| Compound | System | Theory | Remark | Transition level above valence band of monolayer WSe2 (+2/+1) [eV] |
|---|---|---|---|---|
| O vacancy near the interface of amorphous HfO2 on monolayer WSe2 | 4.2 Å deep in the a-HfO2 layer measured from interface 2, bonded to 3 Hf | r2SCAN+rVV10 | one site in one model; one charge is only metastable; a nearby site is lower; a lower state of another sort isn't counted; a lower structure may be missing; the same calculation in HSE06 missed its lab check | 1.71 |